Relaxed structures from a DFT study of Sn on Si's site next to interstitial Cu in SiO2 (P3221)

They can include metastable forms and reference structures, such as a clean host or a free molecule. Learned potentials proposed many of the starting structures, and made any amorphous part.

A periodic cell (CuO96Si47Sn, charge +2, net moment 1 μB), relaxed in HSE06:
145
Lattice="-12.4556 4.3147 0 -2.4911 -12.9442 0 7.4733 4.3147 10.9336" pbc="T T T"
Si -3.706 -6.408 0.016
Si -8.672 -6.34 0.024
Si -11.117 -2.077 0.032
Si -8.565 2.21 0.074
Si -6.276 -10.446 0.184
O -4.72 -10.422 0.599
O -4.707 -1.752 0.607
O -12.102 2.459 0.647
O -12.209 -6.144 0.699
O -7.239 -6.116 0.72
O -2.267 -6.122 0.68
O -9.686 -1.867 0.734
O -7.169 2.492 0.809
O -2.237 -2.355 1.013
O -2.269 -11.159 1.074
O -9.726 -6.861 1.134
O -12.215 -2.484 1.137
O -9.65 1.691 1.14
O -4.757 -6.866 1.152
O -7.176 -2.549 1.158
O -4.664 2.142 1.476
Si -3.691 -10.865 1.777
Si -11.141 -6.573 1.845
Si -6.178 -6.557 1.849
Si -1.204 -6.57 1.807
Si -3.667 -2.202 1.762
Si -11.083 1.971 1.814
Si -8.601 -2.256 1.862
Si -6.173 2.201 2.045
O -4.137 -3.58 2.442
O -1.668 -7.948 2.499
O -11.649 0.626 2.483
O -1.702 0.71 2.452
O -11.656 -7.909 2.579
O -6.706 -7.876 2.609
O -9.078 -3.571 2.666
O -6.556 0.801 2.734
O -3.58 -9.701 2.88
O -10.975 -5.389 2.93
O -6.001 -5.377 2.939
O -1.127 -5.409 2.926
O 1.484 -1.179 2.906
O -3.554 -1.075 2.9
O -8.454 -1.031 2.9
O -6.209 3.401 3.127
Si -2.609 -8.638 3.608
Si -5.029 -4.278 3.595
Si -0.177 -4.305 3.606
Si -2.608 0.028 3.603
Si -10.122 4.286 3.642
Si -10.098 -4.277 3.691
Si -7.578 0.037 3.721
Si -7.599 -8.548 3.767
O -1.09 -3.154 4.257
O 1.266 1.006 4.266
O -3.543 1.125 4.306
O -3.506 -7.523 4.354
O -11.095 -3.196 4.357
O -5.954 -3.199 4.364
O -8.564 1.102 4.416
O -8.379 -7.408 4.603
O -1.695 -9.382 4.705
O -4.048 -4.964 4.682
O -1.67 -0.654 4.723
O 0.71 -4.983 4.77
O -9.207 3.636 4.802
O -4.146 3.632 4.802
O -9.231 -4.943 4.9
O -6.72 -0.721 4.869
Si -3.619 -6.327 5.415
Si 1.237 -6.331 5.445
Si -1.192 -2.029 5.41
Si 1.223 2.168 5.381
Si -6.153 -2.079 5.498
Si -3.683 2.237 5.459
Si -8.701 2.28 5.514
Si -8.734 -6.267 5.646
O 2.718 2.312 5.977
O 0.23 -1.816 6.131
O -9.747 -1.712 6.064
O -2.252 -6.1 6.229
O -2.276 2.488 6.192
O -7.268 2.563 6.2
O -4.79 -1.821 6.294
O -4.799 -6.723 6.476
O -2.262 -2.507 6.523
O -4.781 1.732 6.525
O -7.39 -5.868 6.556
O -7.266 -2.619 6.596
O 2.706 -2.509 6.646
O 0.222 1.784 6.581
O 0.276 -6.786 6.665
O -7.294 6.19 6.767
Si -8.703 -2.136 7.177
Si 3.611 1.874 7.232
Si -6.121 -6.596 7.319
Si -1.177 -6.552 7.35
Si -3.625 -2.252 7.32
Si 1.246 -2.295 7.29
Si -6.173 2.042 7.261
Si -1.193 2.056 7.301
O 3.261 -7.88 7.888
O 3.196 0.471 7.884
O -1.616 -7.954 8.004
O 0.757 -3.683 7.953
O -6.685 0.695 7.977
O -4.083 4.994 8.007
O -4.05 -3.649 8.05
O -1.65 0.709 8.052
Cu -7.642 -4.528 8.321
O 3.903 -5.395 8.358
O 3.396 2.978 8.405
O -5.949 3.177 8.386
O -1.064 3.258 8.373
O -5.96 -5.408 8.502
O -1.078 -5.432 8.508
O 1.295 -1.195 8.473
O -3.482 -1.127 8.454
Si -0.172 -4.252 9.142
Si 2.291 -0.104 9.106
Si -7.597 0.005 9.1
Si -5.02 4.247 9.117
Si -0.092 4.308 9.103
Sn 1.959 -8.642 9.211
Si -4.914 -4.297 9.219
Si -2.588 0.016 9.161
O -6.022 -3.268 9.805
O -1.124 -3.111 9.76
O -3.575 1.096 9.831
O 1.428 1.06 9.808
O -5.983 5.343 9.806
O -0.977 5.464 9.804
O 3.905 -3.271 9.853
O 0.931 -7.325 10.039
O 6.12 3.57 9.977
O 3.264 -0.753 10.214
O -6.639 -0.747 10.156
O -4.068 3.619 10.24
O 0.791 3.581 10.231
O -1.684 -0.626 10.33
O -4.074 -5.014 10.351
O 0.755 -4.788 10.363
Si -6.157 -2.061 10.932
Si 1.304 2.22 10.916
Si 6.41 2.205 10.893

A periodic cell (CuO96Si47Sn, charge +1), relaxed in HSE06:
145
Lattice="-12.4556 4.3147 0 -2.4911 -12.9442 0 7.4733 4.3147 10.9336" pbc="T T T"
Si -6.166 -10.666 0.012
Si -8.544 -6.387 0.032
Sn -13.441 -6.051 0.05
Si -11.16 -2.107 0.03
Si -8.633 2.23 0.003
O -2.237 -6.094 0.625
O -4.706 -10.414 0.653
O -7.096 -6.084 0.663
O -4.781 -1.813 0.711
O -12.312 2.47 0.661
O -11.723 -5.787 0.768
O -9.764 -1.799 0.765
O -7.243 2.432 0.77
O -9.793 1.798 1.034
O -12.239 -2.599 1.122
O -2.341 -2.595 1.119
O -7.265 -2.536 1.079
O -2.259 -11.182 1.23
O -4.666 -6.8 1.19
O -4.711 1.884 1.175
O -9.479 -6.911 1.251
Si -3.725 -10.875 1.85
Si -1.218 -6.591 1.777
Si -8.653 -2.252 1.841
Si -11.195 2.046 1.773
Si -10.897 -6.562 1.927
Si -6.118 -6.569 1.852
Si -3.754 -2.292 1.851
Si -6.143 2.068 1.888
O -1.739 -7.978 2.437
O -11.684 -7.888 2.401
O -6.635 -7.945 2.51
O 0.791 -3.621 2.5
O -1.761 0.685 2.465
O -9.098 -3.614 2.578
O -4.233 -3.638 2.577
O -6.547 0.693 2.62
O 1.388 -1.053 2.817
O -1.068 -5.447 2.908
O -8.476 -1.078 2.931
O -3.624 -9.729 2.974
O -6.063 -5.446 3.011
O -3.575 -1.134 2.953
O -6.062 3.262 2.969
O -10.775 -5.559 3.176
Si -10.125 4.357 3.533
Si -2.642 -8.622 3.62
Si -0.126 -4.345 3.619
Si -2.629 -0.019 3.625
Si -7.569 -8.603 3.653
Si -5.145 -4.328 3.716
Si -7.552 0.007 3.68
Si -9.937 -4.313 3.76
O 1.397 1.14 4.247
O -3.536 -7.482 4.308
O -1.046 -3.241 4.344
O -8.506 1.128 4.336
O -8.458 -7.466 4.374
O -10.944 -3.247 4.421
O -6.077 -3.227 4.432
O -3.545 1.08 4.354
O -9.201 3.65 4.64
O -1.684 -9.303 4.725
O 0.83 -5.043 4.713
O -1.619 -0.693 4.682
O -4.2 -5.004 4.836
O -6.68 -0.705 4.834
O -4.14 3.619 4.752
O -8.952 -4.905 4.891
Si -1.137 -2.039 5.419
Si -8.662 2.336 5.393
Si 1.274 2.255 5.407
Si -3.662 -6.379 5.474
Si 1.324 -6.366 5.482
Si -8.589 -6.343 5.523
Si -6.19 -2.062 5.541
Si -3.695 2.242 5.46
O -7.232 2.722 6.036
O 0.289 -1.774 6.114
O 2.704 2.471 6.117
O -2.232 -6.108 6.158
O -4.757 -1.806 6.237
O -9.73 -1.735 6.224
O -2.303 2.482 6.225
O -7.185 -6.153 6.282
O -4.816 1.771 6.519
O 0.205 1.777 6.515
O -4.688 -6.932 6.596
O 0.257 -6.825 6.597
O -2.205 -2.438 6.554
O 2.773 -2.438 6.558
O -7.234 6.154 6.581
O -7.251 -2.507 6.682
Si 3.768 2.038 7.242
Si -6.244 2.123 7.161
Si -6.086 -6.656 7.335
Si -1.173 -6.559 7.286
Si -8.687 -2.218 7.346
Si -3.615 -2.245 7.282
Si 1.337 -2.223 7.258
Si -1.184 2.027 7.293
O -6.933 0.788 7.739
O -3.99 -3.674 7.941
O 0.847 -3.599 7.946
O -1.652 -7.923 7.994
O -1.628 0.659 8.026
O 3.324 0.681 7.981
O 3.249 -7.904 8.054
O -4.115 4.962 8.074
O -5.874 -5.482 8.438
O -1.042 -5.386 8.385
O 1.437 -1.086 8.399
O -6.044 3.18 8.361
O -1.013 3.194 8.395
O 3.836 3.215 8.36
O 3.913 -5.426 8.519
O -3.512 -1.143 8.462
Si -7.717 0.19 9.007
Si 2.25 -8.642 9.088
Si -4.894 -4.364 9.057
Si -0.073 -4.298 9.073
Si 2.353 0.035 9.103
Si -5.11 4.241 9.116
Si -0.103 4.32 9.097
Si -2.552 -0.034 9.153
O -5.905 -3.232 9.694
O 3.764 -3.058 9.714
O 1.406 1.169 9.742
O -0.988 -3.209 9.826
O -3.501 1.07 9.839
O -6.105 5.324 9.795
O -1.056 5.428 9.782
O 1.37 -7.587 9.897
Cu -7.535 -4.145 10.058
O -6.605 -0.191 10.115
O -4.022 -4.98 10.249
O 0.872 -5.022 10.163
O 5.74 3.528 10.175
O -1.634 -0.726 10.285
O 3.25 -0.589 10.296
O -4.22 3.558 10.265
O 0.813 3.664 10.251
Si 3.764 -1.98 10.926
Si 6.187 2.118 10.932
Si 1.274 2.271 10.912

A periodic cell (CuO96Si47Sn, charge +2, net moment 1 μB), relaxed in DD-r2SCAN (41.7% exact exchange):
145
Lattice="-12.2604 4.2471 0 -2.4521 -12.7414 0 7.3562 4.2471 10.7833" pbc="T T T"
Si -3.622 -6.277 0.002
Si -8.515 -6.22 0.013
Si -10.916 -2.021 0.026
Si -8.409 2.182 0.075
Si -6.163 -10.258 0.169
O -4.609 -10.251 0.544
O -4.568 -1.72 0.539
O -11.973 -6.069 0.631
O -2.172 -6.02 0.622
O -11.858 2.416 0.597
O -7.074 -6.013 0.666
O -9.471 -1.835 0.676
O -6.998 2.434 0.76
O -2.144 -2.339 1.049
O -2.195 -11.003 1.07
O -9.522 -6.759 1.14
O -4.626 -6.75 1.157
O -6.999 -2.507 1.172
O -11.964 -2.448 1.155
O -9.446 1.649 1.163
O -4.538 2.093 1.471
Si -3.625 -10.721 1.732
Si -3.591 -2.191 1.73
Si -10.952 -6.503 1.801
Si -6.06 -6.477 1.811
Si -1.161 -6.493 1.771
Si -8.44 -2.248 1.828
Si -10.893 1.908 1.785
Si -6.044 2.128 2.01
O -1.652 -7.876 2.403
O -4.107 -3.559 2.363
O -11.491 0.568 2.406
O -1.705 0.655 2.361
O -11.488 -7.839 2.49
O -6.608 -7.801 2.518
O -8.952 -3.567 2.577
O -6.447 0.73 2.661
O -3.543 -9.594 2.857
O -1.134 -5.373 2.917
O -10.833 -5.349 2.906
O -5.926 -5.338 2.934
O 1.438 -1.21 2.902
O -8.338 -1.063 2.898
O -3.526 -1.096 2.887
O -6.112 3.298 3.104
Si -2.587 -8.506 3.537
Si -4.979 -4.209 3.54
Si -0.202 -4.243 3.549
Si -2.591 0.028 3.541
Si -9.967 -4.217 3.624
Si -9.983 4.21 3.581
Si -7.489 -8.416 3.7
Si -7.471 0.027 3.671
O -3.463 -7.358 4.224
O -10.949 -3.112 4.244
O -1.096 -3.07 4.155
O 1.23 1.026 4.16
O -3.507 1.147 4.205
O -5.901 -3.118 4.267
O -8.437 1.126 4.308
O -8.264 -7.249 4.474
O -4.001 -4.838 4.646
O -1.689 -9.197 4.664
O 0.673 -4.868 4.733
O -1.656 -0.604 4.675
O -9.076 3.617 4.761
O -4.086 3.621 4.768
O -9.114 -4.829 4.855
O -6.636 -0.679 4.85
Si -3.543 -6.207 5.32
Si -1.15 -1.974 5.323
Si 1.223 2.154 5.293
Si 1.228 -6.215 5.355
Si -6.052 -2.038 5.429
Si -3.598 2.227 5.376
Si -8.541 2.267 5.43
Si -8.585 -6.151 5.557
O 2.723 2.28 5.843
O -9.55 -1.684 5.918
O 0.286 -1.786 5.995
O -2.162 -6.007 6.091
O -7.099 2.528 6.074
O -2.174 2.45 6.053
O -4.668 -1.813 6.171
O -4.676 -6.638 6.396
O -7.242 -5.772 6.443
O -7.12 -2.591 6.547
O -2.165 -2.461 6.465
O -4.642 1.71 6.471
O 0.28 1.746 6.516
O 0.323 -6.688 6.598
O 2.718 -2.478 6.578
O -7.145 6.075 6.684
Si -8.572 -2.12 7.068
Si 3.567 1.821 7.109
Si -6.003 -6.522 7.208
Si -1.139 -6.465 7.238
Si 1.25 -2.28 7.176
Si -3.543 -2.244 7.219
Si -6.053 1.986 7.156
Si -1.148 1.996 7.19
O 3.126 0.427 7.731
O 3.182 -7.78 7.75
O 0.735 -3.66 7.802
O -6.593 0.635 7.812
O -1.603 -7.86 7.859
O -3.974 -3.642 7.911
O -1.641 0.65 7.89
O -4.035 4.869 7.852
Cu -7.513 -4.456 8.208
O 3.801 -5.334 8.257
O 3.334 2.895 8.284
O -5.876 3.077 8.314
O -1.057 3.161 8.288
O -5.857 -5.372 8.406
O -1.08 -5.369 8.404
O 1.263 -1.214 8.374
O -3.451 -1.148 8.371
Si -0.186 -4.18 9.003
Si 2.237 -0.101 8.967
Si -7.502 0.004 8.955
Si -2.567 0.014 9.027
Si -4.959 4.176 8.988
Si -0.106 4.24 8.973
Sn 1.898 -8.508 9.074
Si -4.833 -4.25 9.087
O -5.949 -3.211 9.615
O -1.122 -3.023 9.581
O 1.38 1.074 9.629
O -5.903 5.297 9.63
O -0.985 5.408 9.632
O 3.833 -3.172 9.668
O -3.531 1.121 9.653
O 0.904 -7.164 9.86
O 6.002 3.545 9.865
O -6.557 -0.717 10.026
O 3.206 -0.691 10.095
O -4.015 3.605 10.132
O 0.775 3.566 10.12
O 0.724 -4.668 10.241
O -1.671 -0.578 10.212
O -4.015 -4.904 10.255
Si 6.326 2.188 10.742
Si -6.048 -2.03 10.758
Si 1.309 2.205 10.755

A periodic cell (CuO96Si47Sn, charge +1), relaxed in DD-r2SCAN (41.7% exact exchange):
145
Lattice="-12.2604 4.2471 0 -2.4521 -12.7414 0 7.3562 4.2471 10.7833" pbc="T T T"
Si -6.059 -10.491 0.011
Si -8.411 -6.272 0.029
Si -10.983 -2.071 0.019
O -6.961 -5.989 0.628
O -2.184 -5.979 0.602
O -4.66 -1.789 0.64
O -12.097 2.358 0.623
O -4.624 -10.228 0.672
O -11.516 -5.68 0.743
O -9.571 -1.796 0.704
O -7.106 2.428 0.673
O -12.026 -2.554 1.132
O -2.273 -2.647 1.125
O -7.102 -2.495 1.113
O -9.596 1.75 1.068
O -2.193 -10.938 1.197
O -4.568 -6.703 1.195
O -4.628 1.812 1.155
O -9.31 -6.8 1.258
Si -3.654 -10.696 1.849
Si -6.023 -6.495 1.825
Si -1.202 -6.5 1.758
Si -8.516 -2.259 1.814
Si -3.689 -2.298 1.8
Si -11.006 1.959 1.767
Si -6.069 2.007 1.815
Si -10.734 -6.472 1.9
O -11.535 -7.792 2.326
O -6.559 -7.873 2.429
O -1.741 -7.883 2.38
O -1.674 0.628 2.412
O -8.987 -3.626 2.495
O -4.224 -3.616 2.506
O 0.774 -3.621 2.481
O -6.536 0.638 2.49
O 1.316 -1.052 2.779
O -1.075 -5.402 2.919
O -8.405 -1.126 2.938
O -3.508 -1.149 2.893
O -6.003 3.156 2.927
O -3.576 -9.608 3.004
O -6.002 -5.413 3.008
O -10.658 -5.505 3.165
Si -10.007 4.298 3.472
Si -7.498 -8.482 3.578
Si -2.616 -8.471 3.596
Si -0.153 -4.291 3.609
Si -7.488 -0.002 3.606
Si -2.595 -0.024 3.556
Si -9.82 -4.255 3.705
Si -5.111 -4.264 3.67
O -8.385 -7.33 4.242
O -3.508 -7.323 4.239
O -8.427 1.132 4.231
O -3.505 1.116 4.193
O 1.342 1.17 4.152
O -10.793 -3.155 4.325
O -1.067 -3.161 4.269
O -6.029 -3.146 4.344
O -9.101 3.622 4.593
O -1.662 -9.104 4.713
O 0.783 -4.935 4.733
O -1.655 -0.659 4.68
O -4.126 3.593 4.71
O -4.158 -4.879 4.801
O -8.849 -4.81 4.847
O -6.584 -0.642 4.759
Si -3.639 2.213 5.349
Si 1.266 2.244 5.343
Si -8.537 2.312 5.307
Si 1.318 -6.264 5.438
Si -8.453 -6.249 5.422
Si -3.594 -6.24 5.414
Si -6.079 -1.988 5.449
Si -1.137 -2.001 5.372
O -7.093 2.668 5.901
O -2.146 -5.997 6.037
O 0.301 -1.743 6.013
O 2.703 2.427 6.014
O -7.021 -6.095 6.101
O -4.624 -1.752 6.076
O -9.534 -1.739 6.145
O -2.241 2.433 6.084
O -4.717 1.69 6.411
O -2.143 -2.435 6.535
O 2.751 -2.399 6.493
O 0.232 1.743 6.457
O -7.077 6.019 6.511
O -4.563 -6.79 6.568
O 0.291 -6.754 6.559
O -7.069 -2.418 6.634
Si -6.145 2.036 7.024
Si 3.735 1.985 7.149
Si -6.001 -6.576 7.223
Si -1.151 -6.491 7.19
Si -3.583 -2.249 7.183
Si 1.313 -2.208 7.165
Si -1.177 1.962 7.181
Si -8.512 -2.212 7.28
O -6.872 0.72 7.564
O -1.681 -7.849 7.839
O -4.057 -3.655 7.785
O 0.805 -3.583 7.81
O -1.659 0.591 7.859
O 3.251 0.638 7.855
O -4.078 4.817 7.888
O 3.275 -7.838 7.95
O -1.051 -5.357 8.314
O 1.384 -1.102 8.32
O -5.958 3.038 8.254
O -1.052 3.088 8.313
O 3.808 3.138 8.266
O -5.907 -5.438 8.355
O -3.516 -1.188 8.394
O 3.823 -5.363 8.459
Si -4.959 -4.29 8.928
Si -7.642 0.213 8.865
Si 2.274 -8.53 8.985
Si -0.103 -4.242 8.954
Si -2.554 -0.055 9.019
Si 2.28 0.041 8.983
Si -5.048 4.135 8.956
Si -0.159 4.241 8.966
O 3.67 -2.94 9.535
O -5.924 -3.155 9.56
O 1.335 1.188 9.57
O -6.045 5.218 9.594
O -1.099 5.369 9.602
O 1.397 -7.433 9.724
O -1.01 -3.136 9.664
O -3.495 1.058 9.668
O -6.532 -0.087 9.984
O -4.071 -4.877 10.118
O 0.837 -4.909 10.063
O -4.164 3.525 10.134
O 5.638 3.452 10.105
O 0.751 3.641 10.14
O -1.626 -0.684 10.158
O 3.159 -0.526 10.202
Cu -7.307 -4.136 10.778
Si 3.701 -1.915 10.778
Sn -5.84 -1.635 10.753
Si 6.072 2.03 10.754
Si 1.255 2.258 10.758
Si -1.164 6.468 10.76

A periodic cell (CuO96Si47Sn, charge +2, net moment 1 μB), relaxed in r2SCAN:
145
Lattice="-12.2978 4.2601 0 -2.4596 -12.7802 0 7.3787 4.2601 10.8319" pbc="T T T"
Si -3.623 -6.284 0
Si -8.537 -6.227 0.016
Si -10.944 -2.022 0.02
Si -8.425 2.202 0.069
Si -6.173 -10.279 0.163
O -4.598 -10.286 0.519
O -4.55 -1.714 0.517
O -11.981 -6.059 0.628
O -7.07 -6.015 0.648
O -2.147 -6.032 0.601
O -9.473 -1.826 0.646
O -11.854 2.414 0.586
O -6.979 2.456 0.717
O -2.174 -11.043 1.11
O -2.119 -2.356 1.084
O -9.522 -6.782 1.177
O -4.612 -6.775 1.182
O -11.969 -2.476 1.181
O -6.992 -2.514 1.198
O -9.431 1.659 1.205
O -4.521 2.079 1.487
Si -3.632 -10.763 1.743
Si -3.594 -2.207 1.74
Si -10.978 -6.528 1.819
Si -6.072 -6.502 1.819
Si -1.153 -6.525 1.778
Si -8.463 -2.263 1.829
Si -10.906 1.901 1.806
Si -6.053 2.119 1.999
O -1.66 -7.927 2.396
O -4.119 -3.599 2.351
O -11.507 0.537 2.41
O -1.718 0.633 2.361
O -11.525 -7.893 2.478
O -6.628 -7.851 2.509
O -8.987 -3.611 2.549
O -6.477 0.699 2.621
O -3.587 -9.631 2.889
O -1.147 -5.405 2.947
O 1.415 -1.228 2.945
O -8.395 -1.089 2.936
O -3.563 -1.116 2.923
O -10.892 -5.383 2.958
O -5.967 -5.369 2.971
O -6.144 3.283 3.121
Si -2.612 -8.527 3.553
Si -0.204 -4.257 3.57
Si -10.005 -4.225 3.639
Si -5.009 -4.217 3.555
Si -2.616 0.028 3.564
Si -10.024 4.226 3.601
Si -7.525 -8.446 3.709
Si -7.507 0.03 3.673
O -1.114 -3.062 4.15
O -3.5 -7.353 4.217
O -10.99 -3.095 4.245
O -5.946 -3.096 4.247
O 1.218 1.052 4.162
O -3.55 1.165 4.212
O -8.483 1.153 4.291
O -8.329 -7.259 4.456
O -1.708 -9.193 4.713
O -4.032 -4.819 4.7
O -1.672 -0.582 4.725
O 0.67 -4.854 4.791
O -9.106 3.658 4.806
O -4.11 3.659 4.817
O -9.133 -4.808 4.89
O -6.649 -0.636 4.879
Si -3.548 -6.211 5.346
Si -1.147 -1.974 5.349
Si 1.231 2.177 5.321
Si 1.24 -6.223 5.391
Si -6.061 -2.02 5.438
Si -3.608 2.244 5.408
Si -8.562 2.281 5.45
Si -8.609 -6.16 5.57
O 2.755 2.308 5.851
O 0.312 -1.778 6.003
O -9.56 -1.672 5.951
O -2.137 -6.004 6.089
O -7.096 2.539 6.079
O -2.153 2.469 6.056
O -4.647 -1.798 6.156
O -7.226 -5.789 6.431
O -4.65 -6.682 6.462
O -2.142 -2.49 6.518
O -4.629 1.709 6.538
O -7.116 -2.587 6.578
O 2.75 -2.505 6.62
O 0.308 1.742 6.571
O 0.344 -6.727 6.65
O -7.143 6.094 6.731
Si -8.584 -2.145 7.111
Si 3.586 1.825 7.137
Si -6.013 -6.566 7.243
Si -3.552 -2.266 7.244
Si 1.262 -2.297 7.206
Si -6.074 1.975 7.193
Si -1.148 1.986 7.222
Si -1.142 -6.491 7.27
O -9.117 -3.597 7.742
O 3.139 0.411 7.748
O 0.733 -3.694 7.821
O -6.627 0.598 7.823
O -1.634 -7.904 7.866
O -4.012 -3.687 7.905
O -1.655 0.612 7.892
O -4.063 4.841 7.858
Cu -7.571 -4.537 8.237
O 3.795 -5.396 8.345
O 3.309 2.89 8.337
O -3.489 -1.18 8.429
O 1.258 -1.232 8.427
O -5.937 3.063 8.383
O -1.087 3.141 8.355
O -5.897 -5.427 8.479
O -1.108 -5.396 8.46
Si -0.199 -4.191 9.045
Si 2.24 -0.097 9.007
Si -7.539 -0.003 9.004
Si -4.998 4.183 9.028
Si -0.126 4.25 9.013
Si -4.866 -4.259 9.125
Si -2.59 0.006 9.061
Sn 4.348 4.239 9.136
O -1.148 -3.019 9.612
O -5.944 5.34 9.646
O -5.969 -3.194 9.656
O 3.818 -3.163 9.687
O -3.563 1.14 9.666
O 1.36 1.091 9.654
O -1.024 5.432 9.659
O 0.868 -7.15 9.865
O 6.043 3.604 9.956
O -6.577 -0.678 10.112
O 3.222 -0.66 10.16
O -4.044 3.64 10.199
O 0.78 3.608 10.181
O -4.024 -4.893 10.309
O 0.727 -4.65 10.305
O -1.684 -0.556 10.274
Si -6.057 -2.018 10.82
Si 1.321 2.224 10.8
Si 6.365 2.201 10.799

A periodic cell (CuO96Si47Sn, charge +2, net moment 1 μB), relaxed in HSEsol:
145
Lattice="-12.3311 4.2716 0 -2.4662 -12.8149 0 7.3987 4.2716 10.8366" pbc="T T T"
Si -8.566 -6.263 0.015
Si -3.647 -6.328 -0.001
Si -10.982 -2.041 0.022
Si -8.46 2.197 0.07
Si -6.196 -10.327 0.168
O -4.601 -1.723 0.544
O -4.636 -10.319 0.55
O -12.042 -6.089 0.646
O -2.191 -6.062 0.624
O -11.923 2.433 0.601
O -7.119 -6.049 0.672
O -9.532 -1.846 0.679
O -7.043 2.462 0.759
O -2.16 -2.335 1.032
O -2.206 -11.058 1.088
O -9.58 -6.801 1.147
O -4.658 -6.801 1.159
O -12.039 -2.465 1.155
O -7.044 -2.522 1.173
O -9.5 1.661 1.166
O -4.57 2.103 1.474
Si -3.644 -10.776 1.749
Si -3.609 -2.194 1.731
Si -11.014 -6.532 1.815
Si -6.094 -6.51 1.82
Si -1.171 -6.527 1.779
Si -8.491 -2.254 1.834
Si -10.951 1.927 1.796
Si -6.085 2.153 2.014
O -1.655 -7.913 2.427
O -4.109 -3.577 2.368
O -11.545 0.578 2.422
O -1.699 0.665 2.389
O -11.547 -7.875 2.511
O -6.639 -7.837 2.544
O -8.993 -3.58 2.594
O -6.486 0.748 2.671
O -3.57 -9.633 2.871
O -10.89 -5.37 2.923
O -5.952 -5.356 2.936
O -1.137 -5.392 2.922
O 1.448 -1.206 2.913
O -8.388 -1.057 2.902
O -3.541 -1.095 2.894
O -6.15 3.332 3.112
Si -4.992 -4.229 3.547
Si -2.599 -8.551 3.56
Si -0.194 -4.266 3.565
Si -10.015 -4.236 3.643
Si -2.6 0.027 3.563
Si -10.034 4.239 3.602
Si -7.53 -8.464 3.722
Si -7.513 0.034 3.683
O -1.101 -3.094 4.177
O 1.239 1.028 4.189
O -3.532 1.144 4.228
O -3.485 -7.405 4.258
O -11.005 -3.131 4.27
O -5.92 -3.13 4.273
O -8.491 1.127 4.332
O -8.31 -7.299 4.513
O -1.697 -9.252 4.688
O -4.013 -4.864 4.66
O -1.667 -0.615 4.704
O 0.685 -4.898 4.755
O -9.122 3.637 4.784
O -4.109 3.633 4.791
O -9.156 -4.856 4.875
O -6.667 -0.679 4.861
Si -3.566 -6.239 5.349
Si 1.226 2.165 5.325
Si 1.236 -6.253 5.386
Si -6.083 -2.047 5.442
Si -1.165 -1.996 5.353
Si -3.627 2.231 5.404
Si -8.596 2.276 5.457
Si -8.641 -6.186 5.587
O 2.731 2.303 5.885
O 0.275 -1.797 6.032
O -9.612 -1.691 5.968
O -2.182 -6.031 6.13
O -7.149 2.543 6.107
O -2.198 2.462 6.089
O -4.7 -1.81 6.199
O -4.711 -6.663 6.428
O -7.29 -5.794 6.48
O -2.19 -2.492 6.493
O -4.681 1.709 6.499
O 0.272 1.754 6.549
O 0.316 -6.731 6.626
O -7.161 -2.611 6.553
O 2.724 -2.494 6.607
O -7.192 6.12 6.723
Si -8.609 -2.144 7.102
Si -6.044 -6.554 7.247
Si 1.251 -2.291 7.213
Si 3.583 1.84 7.154
Si -6.096 1.996 7.191
Si -1.162 2.009 7.228
Si -1.15 -6.501 7.275
Si -3.573 -2.258 7.252
O 0.744 -3.681 7.845
O -9.121 -3.58 7.768
O 3.15 0.433 7.773
O -1.613 -7.905 7.894
O -4.017 -3.662 7.943
O -6.634 0.637 7.853
O -1.646 0.653 7.934
O -4.055 4.895 7.884
Cu -7.582 -4.529 8.229
O 3.839 -5.389 8.309
O 3.345 2.914 8.343
O -5.913 3.098 8.35
O -1.07 3.185 8.326
O -1.083 -5.402 8.449
O -3.469 -1.158 8.409
O 1.267 -1.215 8.413
O -5.912 -5.402 8.457
Si 2.254 -0.105 9.013
Si -7.54 -0.006 9.004
Si -4.982 4.196 9.026
Si -0.106 4.263 9.014
Sn 1.923 -8.561 9.121
Si -4.876 -4.266 9.133
Si -0.181 -4.209 9.05
Si -2.578 0.007 9.072
O -1.128 -3.053 9.635
O -5.982 -3.222 9.681
O 3.847 -3.209 9.717
O -3.554 1.113 9.703
O 1.392 1.073 9.682
O -5.931 5.323 9.674
O -0.991 5.433 9.681
O 0.908 -7.214 9.903
O 6.066 3.572 9.899
O -6.583 -0.712 10.085
O 3.23 -0.708 10.139
O -4.031 3.618 10.171
O 0.782 3.582 10.162
O -4.04 -4.936 10.292
O 0.74 -4.703 10.288
O -1.675 -0.589 10.26
Si -6.082 -2.035 10.822
Si 1.315 2.215 10.806
Si 6.374 2.2 10.786
